Calculated properties

Task: estimate the LDA result for GaIn3Se2S2 (space group P3m1, #156) (remark: doubtful: it includes the strain energy of another functional's geometry).
Answer: E_f -0.5 eV per atom